Computed values

The band of the symmetric C-H stretch of CH2 bonded to C and N (2 modes per cell) at the reacting site before the step O-H* + (O)2Hf(NEtMe)2* → (O)3Hf(NEtMe)* + HNEtMe (earlier: Hf(NEtMe)4 binds at O-H and loses NEtMe as HNEtMe, then the grafted group loses NEtMe as HNEtMe to another O-H) on SiO2 (amorphous, surface OH: 4.1 nm⁻²) (1.5 nm² cell) was studied in PBEsol (remark: not checked against measurements; one small patch, and a learned potential made the glass; rough, from few k-points), where its absolute IR intensity A per cell (E ∥ surface, both directions summed) equals 46 km/mol.

Cr_Mo + H adatom pair in a suspended 2H-MoTe2 monolayer was studied in rev-vdW-DF2, where its thermodynamically stable charge state with the Fermi level at mid-gap equals 0.00 e.